| Formula | Symmetry | Case | Method | Result |
|---|---|---|---|---|
| WRhO4 | Cmmm | - | AM05 | density of states within about 0.4 eV of the Fermi energy 0.280 states/eV per atom |
| SrMgPd6 | P4/mmm | - | r2SCAN | crystal density 9.216 g/cm³; average nearest-neighbor distance 2.783 Å; a 4.095 Å; lattice parameter c 8.062 Å; ⟨d_NN⟩ (Sr site, 12-fold coordination) 2.970 Å |
| PdSnSe2 | R-3m | - | PBEsol | volume per atom 20.8 Å3/atom |
| Ge3Si11 | R3m | under uniaxial strain of +0.8% in the [1-100] direction | Tersoff (force field) | lowest optical-branch frequency at the BZ center (negative for an imaginary mode) 54.85 cm-1 |
| SrMg2InZn | I4mm | - | r2SCAN | volume per atom 26.0 Å3/atom |
| Sc2Sn | P63/mmc | - | r²SCAN+SOC | density of states within about 0.2 eV of the Fermi energy 1.423 states/eV per atom |
| Dy2AsO2 | I4/mmm | - | r2SCAN | magnetic moment 1.99 Bohr magnetons per atom |
| CdY2O4 | Cmcm | - | r2SCAN | formation enthalpy -3.00 eV per atom |